Computed values

Compound, Space group, Functional, Effective mass of electrons [m0]
Sr2Co2O5, P1, r2SCAN+U, 1.50